{"compound": "BaSrO2", "space_group": "P4/mmm", "method": "hybrid DFT (HSE06)", "computed E_gap [eV]": 3.59}
{"compound": "half-Heusler MnIrSb", "system": "elements: metals", "method": "DFT (r2SCAN)", "minimum site-exchange energy of two unlike atoms [eV]": 1.56}
{"compound": "Ta2SiB3", "space_group": "Cmcm", "method": "DFT (r2SCAN)", "enthalpy of formation [eV atom⁻¹]": -0.61}
{"compound": "Sb4Se3", "space_group": "R-3m", "system": "(0001) face", "method": "r²SCAN+D4", "γ_surf [J m⁻²]": 0.13}